{"compound": "triclinic Al2 Ba1 O14 P4", "space_group": "#2", "system": "vacancy on the oxygen sublattice, on the 2i (0.07, 0.68, 0.26) site", "method": "HSE06", "remark": "further charges may be stable", "(2+/0) thermodynamic transition level above the valence band edge [eV]": 2.55, "(2+/0) thermodynamic transition level below the conduction band edge [eV]": 4.92, "(0/2-) thermodynamic transition level above the valence band edge [eV]": 6.78, "(0/2-) thermodynamic transition level below the conduction band edge [eV]": 0.69}
{"compound": "alpha-quartz SiO2", "space_group": "P3221", "system": "S on O's site next to a vacancy of Si", "method": "HSE06", "remark": "S_O–v_Si(-4) may not be converged", "(2-/4-) thermodynamic transition level above the valence band edge [eV]": 6.92, "(2-/4-) thermodynamic transition level below the conduction band edge [eV]": 0.86}
{"compound": "monoclinic B3 Ho1 Li6 O9", "space_group": "#14", "system": "substitutional nitrogen on the oxygen site, 4e Wyckoff site, (x, y, z) = (0.35, 0.69, 0.16)", "method": "DD-RSH-CAM", "remark": "4f levels left out", "(+/0) thermodynamic transition level above the valence band edge [eV]": 2.24, "(+/0) thermodynamic transition level below the conduction band edge [eV]": 6.89, "(0/-) thermodynamic transition level above the valence band edge [eV]": 4.32, "(0/-) thermodynamic transition level below the conduction band edge [eV]": 4.80}
{"compound": "rutile GeO2", "space_group": "P42/mnm", "system": "interstitial H", "method": "r2SCAN with HSE06 band edges", "(+/0) thermodynamic transition level above the valence band edge [eV]": 3.71, "(+/0) thermodynamic transition level below the conduction band edge [eV]": 0.02}